First-principles data

## α-cristobalite SiO<sub>2</sub>(101) with a single-silanol density of 4.9 nm⁻², band of the Si-O stretch of OH bonded to Si (mixed with the bend of OH bonded to Si; motion of the slab's own bonds; 5 modes per cell) at the reacting site before the step O-H* + SiH2I2 → O-SiH2I* + HI, simulation cell of 1.6 nm²
PBEsol results
remark: not checked against measurements
IR intensity per cell with the field normal to the surface: 300 km/mol